| compound | theory | result |
|---|---|---|
| AlGaN<sub>2</sub>(100) [wurtzite (11-20)]/HfO<sub>2</sub>(011) (Pbca) junction, coincidence cell 2 | r2SCAN+rVV10 with HSE06 band edges | VBM of AlGaN<sub>2</sub> relative to HfO<sub>2</sub> 1.91 eV; CBM of AlGaN<sub>2</sub> relative to HfO<sub>2</sub> 0.294 eV |
| CaB<sub>2</sub>O<sub>4</sub>(101)/TeO<sub>3</sub>(11-20) junction | r2SCAN+rVV10 with HSE06 band edges | VBM of CaB<sub>2</sub>O<sub>4</sub> relative to TeO<sub>3</sub> 1.99 eV; CBM of CaB<sub>2</sub>O<sub>4</sub> relative to TeO<sub>3</sub> 6.06 eV |